* zinc mercury sulfide Zn3HgS4 (space group P6_3mc): DFT-LDA (remark: doubtful: it includes the strain energy of another functional's geometry) energy of mixing ΔE_mix (reference states: ZnS and HgS, both in space group P63mc) 11.75 meV per atom